Calculated properties

PBEsol on HSE06 geometries gives an O vacancy (charge 0; 2.7 Å into the amorphous SiO2 from the interface; nearest its centre are Si at 1.2 Å, Si at 1.5 Å and O at 2.1 Å) in a stack of SiO2/Si(001) stack (structure 3) (remark: atoms' shifts narrowly missed their lab check; one small model of the interface) an initial-state Si 2p binding-energy shift caused by the defect (one atom 1.2 Å from the defect's centre) of -0.13 eV, an initial-state Si 2p binding-energy shift caused by the defect (one atom 1.5 Å from the defect's centre) of -0.18 eV, an initial-state O 1s binding-energy shift caused by the defect (one atom 2.1 Å from the defect's centre) of 0.05 eV, an initial-state O 1s binding-energy shift caused by the defect (one atom 2.4 Å from the defect's centre, the lower in value of 2 sorts there) of 0.03 eV, an initial-state O 1s binding-energy shift caused by the defect (one atom 2.4 Å from the defect's centre, the higher in value of 2 sorts there) of 0.10 eV and an initial-state O 1s binding-energy shift caused by the defect (one atom 2.5 Å from the defect's centre) of -0.06 eV.